The reaction [C2H3O2]* + AlMe3 → Me* + [C2H3O2]AlMe2 (AlMe3 = trimethylaluminium) at a full inhibitor layer of acetic acid (bound by AcOH + OH* → C2H3O2* + H2O; 3.4 per nm²) on amorphous SiO$_{2}$ surface with an OH density of 4.1 nm⁻² (surface cell area 1.45 nm²) was studied in rev-vdW-DF2//r²SCAN+rVV10 (remark: not checked against measurements; from a constrained structure, not a true saddle; one patch of a glass that a learned potential made; the slab has a lower form), where its E$_{TS}$ relative to the separated reactants equals 0.09 eV and its transition-state energy relative to the adsorbed state equals 1.16 eV.